| Formula | Case | Method | Remark | Electronic energy of reaction [eV] | Reaction free energy ΔG(T = 200 °C, pi = 1 bar for each gas) [eV] | Reaction free energy ΔG(T = 300 °C, pi = 1 bar for each gas) [eV] | Reaction free energy ΔG(T = 400 °C, pi = 1 bar for each gas) [eV] |
|---|---|---|---|---|---|---|---|
| reaction 3 Al(CH3CH(CH2)CH3)3(g) + 4 Ti(CH3)Cl3(g) → Al3Ti(s) + 3 TiCl4(g) + 5/2 CH3CH(CH3)CH3(g) + 13/2 CH3C(CH2)CH3(g) + 4 CH4(g) | - | r2SCAN+rVV10//rev-vdW-DF2 | this method missed its lab check, putting depositions too far uphill | -1.14 | -7.15 | -8.33 | -9.49 |
| the reaction Ir(cod)Cp(g) + 13 (CH3)2NNH2(g) → Ir(s) + 13 CH3NCH2(g) + 13 HCN(g) + 43/2 H2(g) | cod: 1,5-cyclooctadiene | RPBE//rev-vdW-DF2 | this method missed its lab check, putting depositions too far uphill | 17.71 | -12.15 | -17.06 | -22.04 |
| reaction Al(CH3)3(g) + CoCl2(g) → CoAl(s) + 1/2 C2H6(g) + 2 CH3Cl(g) | - | rev-vdW-DF2 | this method missed its lab check, putting depositions too far uphill | -2.67 | -2.33 | -2.28 | -2.22 |
| reaction MoHCp(CO)3(g) + 3/4 CH3OH(g) → Mo(s) + CpH(g) + 3/8 CH2CHCCH(g) + 3/2 CO2(g) + 3/4 HCHO(g) | - | RPBE//rev-vdW-DF2 | this method missed its lab check, putting depositions too far uphill | 0.82 | -0.41 | -0.66 | -0.90 |
| reaction Rh(hfac)(CO)2(g) + 3 HCOOH(g) → Rh(s) + 10 CO(g) + 1/2 H2(g) + 6 HF(g) | hfac: hexafluoroacetylacetonate | rev-vdW-DF2 | this method missed its lab check, putting depositions too far uphill | 7.52 | -2.49 | -4.37 | -6.24 |
| the reaction TiF4(g) + 3/2 Si2Cl6(g) + 9/2 H2(g) → TiSi2(s) + SiF4(g) + 9 HCl(g) | - | rev-vdW-DF2 | this method missed its lab check, putting depositions too far uphill | 5.59 | 3.56 | 3.15 | 2.73 |
| the reaction 3 Ir(C2H4)2Cp(g) + 5/2 Si2H6(g) → Ir3Si5(s) + 3 CpH(g) + 6 C2H4(g) + 6 H2(g) | - | optB88-vdW//rev-vdW-DF2 | this method missed its lab check, putting depositions too far uphill | -5.94 | -12.10 | -13.30 | -14.49 |
| reaction Ru(C6H6)(chd)(g) + 3 [Al(N(CH3)2)3]2(g) → RuAl6(s) + chd(g) + C6H6(g) + 17/2 HN(CH3)2(g) + 19/2 CH3NCH2(g) + 1/2 H2(g) | chd: 1,3-cyclohexadiene | optB88-vdW//rev-vdW-DF2 | this method missed its lab check, putting depositions too far uphill | 19.98 | 5.39 | 2.61 | -0.15 |
| the reaction Ru(CH2CHCHCH2)(PhEt)(g) + H2(g) → Ru(s) + PhEt(g) + 2 C2H4(g) | PhEt: ethylbenzene | rev-vdW-DF2 | this method missed its lab check, putting depositions too far uphill | -0.87 | -1.82 | -2.04 | -2.25 |
| reaction Ir(EtCp)(cod)(g) + 3/2 Al(CH3)2Cl(g) → IrAl(s) + 1/2 AlCl3(g) + cyclo[C(CCH2)CHCHCHCH](g) + 4 C2H4(g) + 1/4 C2H2(g) + 5/2 CH3(g) | cod: 1,5-cyclooctadiene | optB88-vdW//rev-vdW-DF2 | this method missed its lab check, putting depositions too far uphill | 7.68 | 2.60 | 1.67 | 0.75 |
| reaction Rh(EtCp)(cod)(g) → Rh(s) + 39/4 C(s) + 21/4 CH4(g) | cod: 1,5-cyclooctadiene | r2SCAN+rVV10//rev-vdW-DF2 | this method missed its lab check, putting depositions too far uphill | -5.55 | -8.59 | -9.15 | -9.69 |
| reaction 2 Ni(tmeda)Cl2(g) + 7 Al(CH3)3(g) → Ni2Al3(s) + 4 Al(CH3)2Cl(g) + 2 tmeda(g) + 13 CH3(g) | tmeda: tetramethylethylenediamine | rev-vdW-DF2 | this method missed its lab check, putting depositions too far uphill | 16.66 | 8.60 | 7.18 | 5.79 |
| reaction MoO2Cl2(g) + 5 SiH2I2(g) → MoSi2(s) + SiCl2(g) + 2 SiO(g) + 5 H2(g) + 5 I2(g) | - | r2SCAN+rVV10//rev-vdW-DF2 | this method missed its lab check, putting depositions too far uphill | 9.57 | 5.43 | 4.65 | 3.86 |
| reaction 1/2 [RhCl(PF3)2]2(g) + SiHCl3(g) + 3/2 H2(g) → RhSi(s) + 2 PF3(g) + 4 HCl(g) | - | optB88-vdW//rev-vdW-DF2 | this method missed its lab check, putting depositions too far uphill | 2.00 | -0.34 | -0.79 | -1.23 |
| reaction 4/3 NiAl(s) + Al(CH3)2Cl(g) → 2/3 Ni2Al3(s) + 1/3 AlCl3(s) + 1/2 C(s) + 3/2 CH4(g) | - | r2SCAN+rVV10//rev-vdW-DF2 | this method missed its lab check, putting depositions too far uphill | -1.47 | -1.28 | -1.24 | -1.20 |
| the reaction Nb(N(CH3)2)5(g) + 2 SiH3N(CH3)2(g) → NbSi2(s) + 7 CH3NCH2(g) + 13/2 H2(g) | - | RPBE//rev-vdW-DF2 | this method missed its lab check, putting depositions too far uphill | 5.51 | -2.81 | -4.26 | -5.73 |